According to r²SCAN, FePtNi2(1 1 0) (Pmmm) (4.2 Å film) (remark: doubtful: it includes the strain energy of another functional's geometry) has a γ_surf of 1.85 J/m2.

At the LDA level, Sc2S2Se(1 0 0) (I-4m2) (9.4 Å film) shows a γ_surf of 0.87 J/m2.

At the MACE-MPA-0 (machine-learned potential) level, SnGeSb2Se2Te3(0 1 0) (Cm) (11.8 Å film) shows a γ_surf of 0.06 J/m2.

At the GGA-PBE level, the (100) surface of PdPtGeSi (Pmn21) (3.6 Å film) (remark: doubtful: it includes the strain energy of another functional's geometry) shows a γ_surf of 0.96 J/m2.

According to LDA, B20 nickel monosilicide(0 0 1) (P2_13) (4.5 Å film) has a γ_surf of 1.46 J/m2.

According to GGA-PBEsol, Mg2Sn3O8(1 0 0) (C2/m) (9.9 Å film) has a γ_surf of 0.54 J/m2.

According to revPBE, Pd2GaSb(1 0 0) (Pmn2_1) (7.5 Å film) (remark: doubtful: it includes the strain energy of another functional's geometry) has a γ_surf of 0.85 J/m2.

According to GGA-PBE, IrPtSi2(0 1 0) (P2_1/m) (8.9 Å film) has a γ_surf of 1.88 J/m2.

At the r²SCAN+D4 level, ε-lutetium sesquisulfide(0001) (9.0 Å film) (remark: doubtful: it includes the strain energy of another functional's geometry) shows a γ_surf of 0.39 J/m2.

According to GGA-PBEsol, bcc elemental iron(0 0 1) (7.0 Å film) has a γ_surf of 3.00 J/m2. As measured, Fe (Im-3m) has a mean surface energy of 2.1 J/m² (generally measured just below the melting point).

At the GGA-PBEsol level, NbBSi2(11-20) (R3m) (4.7 Å film) shows a γ_surf of 1.69 J/m2.

At the PET-OMat-S+D3(BJ) (machine-learned potential) level, ScInGaN3(11-20) (P3m1) (7.9 Å film) shows a γ_surf of 2.29 J/m2.